DFT results

We ran r²SCAN+rVV10 on a wurtzite-type Al₀.₆₇Sc₀.₃₃N(0001) capacitor with N-terminated NbN(111) electrodes at zero bias (film thickness 8 cation layers, ordered zigzag chains of the minor cation, B1-NbN constrained to the film's in-plane lattice, abrupt junctions, one domain, polarization towards the junction considered) (remark: not checked against measurements; the electrode is strained by up to 5.0%; an electrode reconstructed) and found that its areal density of contacts from the film's Al to the electrode's N is 7.2 per nm², its shortest length of contacts from the film's Al to the electrode's N is 1.91 Å, its mean length of contacts from the film's Al to the electrode's N is 1.92 Å, its areal density of contacts from the film's Sc to the electrode's N is 3.6 per nm², its shortest length of contacts from the film's Sc to the electrode's N is 2.12 Å and its mean length of contacts from the film's Sc to the electrode's N is 2.12 Å.
We ran r²SCAN+rVV10 on a wurtzite-type AlN(0001) capacitor with N-terminated TiN(111) electrodes at zero bias (8 cation planes thick, rock-salt TiN strained to fit the film, abrupt single-domain model, at the interface that the polarization points toward) (remark: not checked against measurements; an electrode reconstructed) and found that its areal density of contacts from the film's Al to the electrode's N is 12.0 per nm², its shortest length of contacts from the film's Al to the electrode's N is 1.89 Å, its mean length of contacts from the film's Al to the electrode's N is 1.89 Å, its areal density of contacts from the film's Al to the electrode's Ti is 24.0 per nm², its shortest length of contacts from the film's Al to the electrode's Ti is 3.35 Å and its mean length of contacts from the film's Al to the electrode's Ti is 3.36 Å.
When a wurtzite-type AlN(0001) capacitor with N-terminated NbN(111) electrodes at zero bias (8 cation planes thick, rock-salt NbN strained to fit the film, abrupt single-domain model, at the interface that the polarization points toward) is calculated with r²SCAN+rVV10 (remark: not checked against measurements; an electrode reconstructed), the areal density of contacts from the film's Al to the electrode's N is 12.0 per nm², the shortest length of contacts from the film's Al to the electrode's N is 1.90 Å and the mean length of contacts from the film's Al to the electrode's N is 1.90 Å.